crystal & symmetry & case & functional & Sn isomer shift relative to CaSnO$_{3}$ or SnO$_{2}$ [mm/s] & ΔE$_{Q}$(Sn) [mm/s] & electric field gradient (EFG) V$_{zz}$ at tin nuclei [×10²¹ V/m²] & EFG asymmetry parameter η at the Sn site \\
\hline
SnRbBrCl$_{2}$ & #11 & Mössbauer signal from 119Sn nuclei & r2SCAN+rVV10 & 3.32 & 1.42 & -17.0 & 0.20 \\